We ran r2SCAN+rVV10 on double perovskite Ba2MgTeO6 and found that its magnetic moment per atom is 0.00 μB/atom. When ordered Ba0.25Sr0.75O (Pm-3m) is calculated with hybrid DFT (HSE06), the calculated lowest direct bandgap is 3.91 eV, the calculated band-gap energy (incl. SOC) is 3.79 eV, the density ρ is 5.29 g/cc and the decomposition energy (negative if stable) is 40 meV per atom. We ran r2SCAN+rVV10 on AlI3Cl6 (C2/c) and found that its shear modulus is 5 GPa and its Young's modulus E is 13 GPa. We ran r2SCAN+rVV10 on SbAsS3 (Pnma) and found that its shear modulus is 13 GPa and its Young's modulus E is 33 GPa. When Sc2ZrTi2N6 (Cmcm) is calculated with DFT (r2SCAN), the magnetic moment per atom is 0.00 μB/atom. When Sr7Nb6O21 (R-3) is calculated with r2SCAN+rVV10, the formation energy per atom is -3.24 eV/atom. When FeIr3 (Pm-3m) is calculated with r2SCAN, from the Fermi surface, the ⟨ω_p⟩ is 5.08 eV. When Zr36B (P-3m1) (spin-restricted) is calculated with DFT (r2SCAN), the density ρ is 6.38 g/cc, the atomization energy per atom is 5.71 eV/atom and the Fermi-level density of states is 0.741 per eV per atom. When barium-site potassium (K_{Ba}) in K2NiF4-type Ba2ZrO4 is calculated with r2SCAN, against HSE06's band edges, the depth of the deepest CTL from the closest band edge is 0.77 eV and the E_A − E_V is 0.77 eV. We ran r2SCAN+rVV10 on PbTi2O6 (C2/m) and found that its density ρ is 6.16 g/cc, its decomposition energy (negative if stable) is 20 meV per atom and its atomization energy per atom is 5.91 eV/atom. We ran DFT (r2SCAN) on AgIn8(PF6)7F6 (P1) and found that its shear modulus is 3 GPa and its Young's modulus E is 9 GPa. When a (114)-oriented surface of Y2Zn3 (Immm) is calculated with DFT (r2SCAN), the γ_surf is 1.23 J m⁻². We ran r2SCAN+rVV10 on Cu2CdSiTe2Se2 (Fmm2) and found that its volume is 24.8 Å^3/atom. We ran DFT (r2SCAN) on Cd2PbAs4 (Pnma) and found that its magnetic moment per atom is 0.00 μB/atom. When Sr2F5 (C2/m) is calculated with DD-r2SCANH with spin-orbit coupling, the calculated band gap E_g is 7.67 eV. When SrPd2Zn2 (I4/mmm) is calculated with DFT (r2SCAN), the volume is 19.7 Å^3/atom.